[PBEsol+SOC] Ag₂GeNiS₄ (I4̄, #82): density of states within about 0.2 eV of the Fermi level = 0.582 states/eV per atom, largest spin moment on one atom = 0.980 μB, largest orbital moment on one atom, in size = 0.120 μB
[PBEsol+SOC] As₂SiTi₃Zr₃ (P6̄2m, #189): density of states within about 0.2 eV of the Fermi level = 0.430 states/eV per atom
[HSEsol] Mo₅W₃ (C2, #5), on the lattice of Ta3Mo5: density of states within about 0.2 eV of the Fermi level = 0.435 states/eV per atom
[PBEsol] InB3Sb2As2 (Amm2), -1.5% biaxial strain in the (001) plane: density of states within about 0.2 eV of the Fermi level = 0.199 states/eV per atom, energy relative to the unstrained cell = 4.115 meV/atom, mean in-plane stress, positive in tension = -2.272 GPa
[r2SCAN] AsN₂SbZr₄ (P6̄m2, #187): density of states within about 0.2 eV of the Fermi level = 0.345 states/eV per atom
[N12] Pb₅Sn₃ (R3m, #160): density of states within about 0.2 eV of the Fermi level = 0.227 states/eV per atom
[BLYP] Cu₄YZn₂ (I4/mmm, #139), +1.5% biaxial strain in the (001) plane: density of states within about 0.2 eV of the Fermi level = 0.458 states/eV per atom
[LDA] CuLuNiZn (R3m, #160): density of states within about 0.2 eV of the Fermi level = 0.508 states/eV per atom, mean Fermi velocity = 5.710 10⁵ m/s
[MGGAC] Cu2Ga3 (P-3m1), +2.25% uniaxial strain along [0001], other dimensions held: density of states within about 0.2 eV of the Fermi level = 0.346 states/eV per atom
[r2SCAN] C₂N₂Nb₃Zr (P3m1, #156): density of states within about 0.2 eV of the Fermi level = 0.585 states/eV per atom
[PBEsol] Mn5As (Cmmm), on the lattice of Co5As (remark: doubtful): density of states within about 0.2 eV of the Fermi level = 0.896 states/eV per atom, spin polarisation near the Fermi level = 4.75 %, largest spin moment on one atom = 2.146 μB
[LDA] Au₃Pt (C2/m, #12), +2.4% biaxial strain in the (001) plane, other dimensions held (remark: doubtful: the average over energy may be far from the value at the Fermi level itself, and can even change the other way): density of states within about 0.2 eV of the Fermi level = 0.412 states/eV per atom
[rSCAN] Al₂CuGaGe₂Sc₃ (Amm2, #38): density of states within about 0.2 eV of the Fermi level = 0.470 states/eV per atom
[rMS-RPBEl] PPt₅Si (P4/mmm, #123): density of states within about 0.2 eV of the Fermi level = 0.425 states/eV per atom
[PBEsol] Cu₄NbZn (F4̄3m, #216): density of states within about 0.2 eV of the Fermi level = 0.836 states/eV per atom, shear modulus (Hill average) = 61.77 GPa, Young's modulus (Hill average) = 165.1 GPa, elastic constant C11 = 221.5 GPa, elastic constant C12 = 141.0 GPa, elastic constant C44 = 82.35 GPa
[HSE06] Al₆CuTa (P4/mmm, #123): density of states within about 0.2 eV of the Fermi level = 0.409 states/eV per atom
[r2SCAN+SOC] Ga₂ScYZn₂ (P3̄m1, #164): density of states within about 0.2 eV of the Fermi level = 0.455 states/eV per atom
[HSE12] BIn₂Ir₂ (Immm, #71): density of states within about 0.2 eV of the Fermi level = 0.250 states/eV per atom
[vdW-DF-cx] GaAlAsBi (R3m): density of states within about 0.2 eV of the Fermi level = 0.069 states/eV per atom
[LDA] HfNbV2N4 (P3m1) (remark: doubtful: the average over energy may be far from the value at the Fermi level itself, and can even change the other way): density of states within about 0.2 eV of the Fermi level = 0.310 states/eV per atom
[HSE06] Au₃MgMo₂ (P4/mmm, #123): density of states within about 0.2 eV of the Fermi level = 0.547 states/eV per atom
[optPBE-vdW] Ga₂HfN₂Ti₃ (P3m1, #156): density of states within about 0.2 eV of the Fermi level = 0.403 states/eV per atom
[PBEsol] MgSi₂SrZn (I4̄m2, #119), on the lattice of SrAgZnSi2: density of states within about 0.2 eV of the Fermi level = 0.254 states/eV per atom, Drude plasma energy (mean over directions) = 3.128 eV, Drude plasma energy (in the basal plane) = 3.219 eV, Drude plasma energy (along c) = 2.937 eV, resistivity times mean free path, ρλ (mean over directions) = 29.80 10⁻¹⁶ Ω m², resistivity times mean free path, ρλ (in the basal plane) = 28.84 10⁻¹⁶ Ω m²
[BEEF-vdW] AlNbTiW (P4mm, #99): density of states within about 0.2 eV of the Fermi level = 0.583 states/eV per atom, mean Fermi velocity = 2.664 10⁵ m/s